Simulation summary

DFT (r2SCAN) gives C2Ta2Zr (R-3m) a bulk modulus of 252 GPa. DFT (r2SCAN) predicts that NaHfTi2N4 (R3m) has a bulk modulus of 173 GPa. r2SCAN+rVV10 gives CaCd2BeTe4 (I-4) a bulk modulus of 41 GPa. r2SCAN+rVV10 predicts that Ge2SSe (Pmn2_1) has a bulk modulus of 30 GPa. r2SCAN+rVV10 predicts that DyKTe2 (R-3m) has a bulk modulus of 33 GPa. r2SCAN+rVV10 predicts that Os2SeTe3 (P2_1) has a bulk modulus of 149 GPa. DFT (r2SCAN) predicts that Dy2Au2Sn (P42/mnm) has a bulk modulus of 88 GPa. DFT (r2SCAN) predicts that CdBe4Te5 (I-4m2) has a bulk modulus of 55 GPa. DFT (r2SCAN) gives Ag2O11Ta4 (C2/c) a bulk modulus of 189 GPa. DFT (r2SCAN) predicts that Re5WZr3 (Cmcm) has a bulk modulus of 260 GPa. DFT (r2SCAN) gives Ga8Gd24O47 (Pm) a bulk modulus of 140 GPa. DFT (r2SCAN) gives Al6O13SiTl4 (I-4c2) a bulk modulus of 43 GPa. DFT (r2SCAN) predicts that Lu5N6Ta (C2/m) has a bulk modulus of 213 GPa. DFT (r2SCAN) gives Ag3GeO4 (P-43n) a bulk modulus of 103 GPa. DFT (r2SCAN) predicts that Sc3Se4 (I4/mmm) has a bulk modulus of 74 GPa. r2SCAN+rVV10 predicts that La2TiTe4Se (Pnma) has a bulk modulus of 63 GPa. r2SCAN+U gives Al2VO4 (Pnma) a bulk modulus of 166 GPa. DFT (r2SCAN) predicts that BGeO5Pr (P3_1) has a bulk modulus of 148 GPa. DFT (r2SCAN) predicts that TiWMn2 (Fm-3m) has a bulk modulus of 259 GPa. DFT (r2SCAN) predicts that CaCu4La (Imm2) has a bulk modulus of 64 GPa. r2SCAN+rVV10 predicts that Rb4Y2CdHfO8 (P312) has a bulk modulus of 94 GPa. DFT (r2SCAN) gives Al4GaO16Sc5Zn (C2/m) a bulk modulus of 194 GPa. r2SCAN+U gives perovskite CrInO3 a bulk modulus of 213 GPa. DFT-PBEsol predicts that CaRe9Ru50 (P-62m) has a bulk modulus of 339 GPa. DFT (r2SCAN) predicts that Hf2TiNb4C5 (C2/m) has a bulk modulus of 220 GPa. r2SCAN+rVV10 predicts that SbTa2 (P4/nmm) has a bulk modulus of 68 GPa. r2SCAN+rVV10 predicts that Na2Pb(OH)6 (R-3) has a bulk modulus of 36 GPa. r2SCAN+rVV10 gives AgK3Te (R3c) a bulk modulus of 8 GPa. r2SCAN+rVV10 predicts that Ge2Ra3SeSi2 (Ima2) has a bulk modulus of 36 GPa. r2SCAN+rVV10 predicts that Mg2N2Zr (P-3m1) has a bulk modulus of 121 GPa. DFT (r2SCAN) gives AlIr2Zr (P4/mmm) a bulk modulus of 226 GPa. r2SCAN+U predicts that orthorhombic molybdic anhydride has a bulk modulus of 43 GPa.